Computed values

According to DFT (LDA), TiMoN (I-4m2, #119) (uniaxial strain ∥ [001]: +1%) has a volume of 11.5 Å³ per atom.
At the DFT-PBE level, TaNbMo2P4 (Amm2) (+1.5% biaxial strain in the (001) plane) shows a volume of 15.5 Å³ per atom.
At the GW (G0W0@PBE) level, zincite (ZnO) (under biaxial strain of -1.5% in the (0001) plane) shows a computed smallest direct gap of 2.021 eV. Experiment gives unstrained ZnO (P63mc) a band gap of 3.2 eV (bulk).
According to PW91, CuPt-ordered In2PAs (remark: without LO-TO splitting) has a highest zone-center phonon frequency of 292 cm⁻¹.
According to WC, ScGa2AlN4 (P3m1) has a computed band gap of 2.44 eV.
According to SevenNet-0 (machine-learned potential), β-TaNO (P21/c, #14) has a formation energy of -1.97 eV per atom.
According to PET-OMat-S (machine-learned potential), Fe3SnSi (R3m) (-1% biaxial strain in the (0001) plane) has an energy relative to the unstrained cell of 2.796 meV/atom and a mean in-plane stress, positive in tension of -3.205 GPa.
At the DFT-PBE level, Mn2PtPd (P4/mmm) (remark: not the ground state; doubtful) shows a formation energy of -0.27 eV per atom.